Calculated properties

formula, method, remark, result
a-In0.16P0.12Te0.72, r²SCAN+rVV10, a learned potential made the glass, "vibrational specific heat (harmonic, T = 500 K) 0.216 kJ/(kg K); vibrational specific heat (harmonic, T = 600 K) 0.217 kJ/(kg K)"
amorphous Si68Ca32 oxynitride with 58% N, r²SCAN+rVV10, a learned potential made the glass, "vibrational specific heat (harmonic, T = 100 K) 0.235 kJ/(kg K); vibrational specific heat (harmonic, T = 150 K) 0.385 kJ/(kg K); vibrational specific heat (harmonic, T = 200 K) 0.512 kJ/(kg K); vibrational specific heat (harmonic, T = 250 K) 0.617 kJ/(kg K); vibrational specific heat (harmonic, T = 300 K) 0.703 kJ/(kg K); vibrational specific heat (harmonic, T = 400 K) 0.828 kJ/(kg K)"
"amorphous silicon-hydrogen (92.9 at.% Si and 7.1 at.% H, density 2.4 g/cm³)", r²SCAN+rVV10, a learned potential made the glass, "vibrational specific heat (harmonic, T = 100 K) 0.301 kJ/(kg K); vibrational specific heat (harmonic, T = 150 K) 0.465 kJ/(kg K); vibrational specific heat (harmonic, T = 200 K) 0.590 kJ/(kg K); vibrational specific heat (harmonic, T = 250 K) 0.678 kJ/(kg K); vibrational specific heat (harmonic, T = 300 K) 0.739 kJ/(kg K); vibrational specific heat (harmonic, T = 400 K) 0.813 kJ/(kg K)"
amorphous C64Si22H14 at 2.324 g/cm³, r²SCAN+rVV10, a learned potential made the glass, "vibrational specific heat (harmonic, T = 500 K) 1.18 kJ/(kg K); vibrational specific heat (harmonic, T = 600 K) 1.29 kJ/(kg K)"